(-111)-oriented monoclinic ZrO2 after surface hydroxylation (4.5 × 10¹⁴ OH/cm² in bridging sites), Cl atom (bonded to Si) of intact adsorbed SiCl4, adsorption density 0.75 nm⁻² by r2SCAN ΔSCF on r2SCAN+rVV10 geometries (remark: not checked against measurements; partly dissociated, with a bond stretched by over 18%; a bond of the surface opens) → Cl 2p3/2 core-electron binding energy shift (ΔCEBE) relative to Cl bound to Si in an isolated SiCl4 molecule -3.48 eV, Cl 2p3/2 CLS in the initial-state approximation, relative to Cl bonded to Si in isolated SiCl4 molecules -2.20 eV, final-state term of ΔBE(Cl 2p3/2) vs. gas-phase SiCl4 (reference Cl bonded to Si) -1.28 eV